Calculated properties

formula  system  method  remark  result
clean (110) surface of tungsten  reaction [C4H11O3P]* + Mo(cht)(CO)3 → [C4H11O3P]Mo(cht)(CO)2* + CO (Mo(cht)(CO)3 = tricarbonyl(cycloheptatriene)molybdenum) at a full inhibitor layer of butylphosphonic acid (bound by BuPO3H2 → PC4H10O3* + ½ H2; 5.4 per nm²), 1.48 nm² cell, gas at 10 Pa  transition-state theory on optB88-vdW//r2SCAN+rVV10  not checked against measurements; from a constrained structure, not a true saddle; with estimated vibrations  Arrhenius activation energy for reaction from the adsorbed state (250 °C) 6.10 eV; log10(k/s⁻¹) from the adsorbed state at 250 °C -49.3; log10 γ (γ = reaction probability per collision) at 250 °C -60.6
bare Ru(0001)  reaction Ru(EtCp)2 → C14H17Ru* + H* (by C-H scission; Ru(EtCp)2 = bis(ethylcyclopentadienyl)ruthenium) at a full inhibitor layer of pinacolborane (bound by HBpin → BC6H12O2* + ½ H2; 2.5 per nm²), less one molecule per cell,, 1.57 nm² cell, gas at 10 Pa  transition-state theory on optB88-vdW//r2SCAN+rVV10  not checked against measurements; a spectator ligand has slipped on or left its metal; an unconfirmed saddle; assumes that the H is carried off; with estimated vibrations  log10 of the net rate per site in s⁻¹ at 150 °C, ignoring competing reactions 4.1; log10 of the net rate per site in s⁻¹ at 250 °C, ignoring competing reactions 3.5; log10 of the net rate per site in s⁻¹ at 350 °C, ignoring competing reactions 2.8
clean (111) surface of copper  reaction [C4H9O3P]H* + Hf(OtBu)4 → [C4H9O3P]Hf(OtBu)3* + tBuOH (Hf(OtBu)4 = tetrakis(tert-butoxo)hafnium) at a full inhibitor layer of butylphosphonic acid (bound by BuPO3H2 → PC4H10O3* + ½ H2; 5.4 per nm²), less one molecule per cell,, 1.48 nm² cell, gas at 10 Pa  transition-state theory on optB88-vdW//r2SCAN+rVV10  not checked against measurements; a chelated product may be lower; a product has no bond to the surface, and might desorb; the reference layer relaxed to a lower form; the separated products may be too high; with estimated vibrations  lg(k_des/s⁻¹) for gaseous product desorption, T = 250 °C 10.8
amorphous HfO2 with 6.7 OH/nm²  reaction O-[C3H9Si]* + HfCp(OMe)3 → O-Hf(C5H5)(OMe)2* + [C3H9Si]OMe (HfCp(OMe)3 = (cyclopentadienyl)trimethoxohafnium) at a full inhibitor layer of (dimethylamino)trimethylsilane (bound by SiMe3(NMe2) + H* → SiC3H9* + C2H7N; 2.5 per nm²), 1.19 nm² cell, gas at 10 Pa  transition-state theory on ωB97M-V//r2SCAN+rVV10  not checked against measurements; from a constrained structure, not a true saddle; one patch of a glass that a learned potential made; with estimated vibrations  log10(k/s⁻¹) from the adsorbed state at 250 °C -3.1
amorphous SiO2 with 4.1 OH/nm²  reaction O-H* + Ru(EtCp)2 → O-Ru(EtCp)* + EtCpH (Ru(EtCp)2 = bis(ethylcyclopentadienyl)ruthenium) at a full inhibitor layer of (dimethylamino)dimethyl(3,3,3-trifluoropropyl)silane (bound by SiMe2(C2H4CF3)(NMe2) + H* → SiC5H10F3* + C2H7N; 2.1 per nm²), less one molecule per cell,, 1.45 nm² cell  HSE06-D3(BJ)//r2SCAN+rVV10  not checked against measurements; from a constrained structure, not a true saddle; one patch of a glass that a learned potential made; the slab has a lower form  saddle-point energy relative to the isolated reactants 1.61 eV; transition-state energy relative to the adsorbed state 2.81 eV
clean TiN (100) facet  reaction Ru(tmm)(CO)3 → Ru(tmm)(CO)2* + CO* (Ru(tmm)(CO)3 = tricarbonyl(trimethylenemethane)ruthenium) at a full inhibitor layer of p-toluidine (bound by toluidine → C7H8N* + ½ H2; 5.6 per nm²), less one molecule per cell,, 1.78 nm² cell, gas at 10 Pa  transition-state theory on optB88-vdW//r2SCAN+rVV10  not checked against measurements; from a constrained structure, not a true saddle; with estimated vibrations  log10 γ (γ = reaction probability per collision) at 250 °C -49.0